At the r²SCAN level, ReIr₃ (space group No. 194) shows a ΔHf of -0.15 eV/atom.
According to r²SCAN, Eu₃GaO (space group No. 221) has a ΔHf of -1.44 eV/atom.
According to r²SCAN, beryllium silicate (space group No. 2) has a ΔHf of -2.98 eV/atom. As measured, Be2SiO4 (R-3) has a formation enthalpy of -2149.3 kJ/mol (298.15 K).
At the r²SCAN level, Sc₂Re₃Al (space group No. 194) shows a ΔHf of -0.44 eV/atom.